First-principles data

[rev-vdW-DF2] Zn substituting for one Ir atom at a depth of 0.3 Å in Al/Ir-terminated IrAl(110) (remark: this method missed its lab check on pure metals): substitution energy E_sub (Zn on the Ir site, elemental solid reference states) = 0.54 eV, seg. energy (ref. like site at depth 4.4 Å, negative favors this site) = -1.44 eV